Calculated properties

Calculations on SnZrBr6 (C2/m) with vdW-DF yield a lowest optical phonon at the zone centre (negative if imaginary) of 14.11 cm⁻¹.
With MACE-MPA-0 (machine-learned potential), we obtain for Al₂MnGe (P6₃/mmc) a lowest optical phonon at the zone centre (negative if imaginary) of 96.48 cm⁻¹.
With SevenNet-l3i5 (machine-learned potential), we obtain for Y2PtAuGa4Al8 (I4/mmm) a lowest optical phonon at the zone centre (negative if imaginary) of 43.79 cm⁻¹.
Calculations on Mo₆NiTa₂ (C2/m) with PET-OMat-S (machine-learned potential) yield a lowest optical phonon at the zone centre (negative if imaginary) of 114.0 cm⁻¹.
With DFT (PBEsol), we obtain for AgUSi (P6₃/mmc) a lowest optical phonon at the zone centre (negative if imaginary) of 47.62 cm⁻¹.
With PET-OMAD-S (machine-learned potential), we obtain for MoSrS₄ (I4₁/amd) a lowest optical phonon at the zone centre (negative if imaginary) of -33.59 cm⁻¹.
Calculations on Re3Pt12Co (P4/mmm) with PET-OMat-S (machine-learned potential) yield a lowest optical phonon at the zone centre (negative if imaginary) of 44.70 cm⁻¹.
With DFT (PBEsol), we obtain for Y3ScBi4O12 (Pm) a lowest optical phonon at the zone centre (negative if imaginary) of -62.59 cm⁻¹, a mean electronic relative permittivity of 6.006 and a long-wavelength refractive index (mean over directions) of 2.451.